Formula & Space group & Case & Theory & Remark & Result \\
\hline
InCuGaF6 & P312, No. 149 & - & PET-MAD-S 1.6 (machine-learned potential) & - & c44 24.82 GPa; polycrystalline Poisson's ratio ν (Hill average) 0.380; v_L (polycrystal) 3.912 km s⁻¹; transverse elastic wave velocity in the polycrystal 1.720 km s⁻¹; elastic Debye temperature θ_D 241.5 K \\
Ba2AsH & P4/nmm, No. 129 & - & PET-OMat-S (machine-learned potential) & without LO-TO splitting & highest-frequency Γ mode without LO–TO splitting 884 1/cm \\
Be3Zn3S4Te2 & P3m1, No. 156 & - & r2SCAN meta-GGA & - & ΔH_f -0.81 eV atom⁻¹ \\
MgHgSe2 & C2/m, No. 12 & - & LDA (VWN) & - & electronic DOS in a window of about ±0.2 eV centered on the Fermi energy 0.320 states/eV per atom \\
Ba2LaBiO6 & R-3, No. 148 & - & HSE06 hybrid DFT & - & ΔH_f -2.46 eV atom⁻¹ \\
C14H14N4Se6 & P-1, No. 2 & - & r2SCAN+D3(BJ)-ATM & - & electronic DOS in a window of about ±0.4 eV centered on the Fermi energy 0.131 states/eV per atom \\
BaMnO2 & P3121, No. 152 & - & HSE06 hybrid DFT & - & calculated bandgap energy 1.89 eV \\
LuAlH6 & R-3m, No. 166 & at 8 GPa & r2SCAN+D4 & doubtful & directionally averaged hole effective mass (harmonic mean) 0.443 m0 \\